Computed values

C interstitial near the nitrided SiO2/4H-SiC interface on the polar faces (0.6 Å into the amorphous SiO2 from interface 2, the C face, (000-1), of 4H-SiC against nitrided SiO2, bonded to 2 C at charge +2, bonded to 1 C + 3 Si at charge -2) was studied in HSE06 (remark: one site in one model; its depth differs with its charge), where its net spin moment (charge state -1) equals 1 μB, its length of the C atom's shortest bond, to C (charge state -1) equals 1.494 Å, its intrinsic atomic orbital (IAO) charge of the C atom (charge state -1) equals -0.81 e and its largest Hirshfeld spin of one atom, on C (charge state -1) equals 0.45 μB. near-interface N vacancy in Si3N4/Si(111) (3-coordinated site (all Si) in amorphous Si3N4, 1.2 Å away from interface 1) was studied in HSE06 (remark: one site in one model; the defect moves or rebonds away from this site), where its net spin moment (charge state +1) equals 0.00 μB and its shortest distance across the vacancy, Si-Si (charge state +1) equals 2.65 Å. Within HSE06, a NH-decorated O vacancy near the interface of HfO2 on an Si(001) substrate (in amorphous HfO2, 0.3 Å from interface 1, where the upper (001) face of Si meets HfO2) (remark: one site in one model; the passivant doesn't stay bonded at the defect) is found to have a net spin moment (charge state -2) of 0.00 μB. Within HSE06, C-for-O substitution with extra H near the interface of a-SiO2 capping a-InGaZnO4 (model 2) (a-InGaZnO4 side of interface 1, d = 1.9 Å) (remark: one site in one model; the passivant doesn't stay bonded at the defect; its depth differs with its charge) is found to have a net spin moment (charge state +5) of 0.00 μB.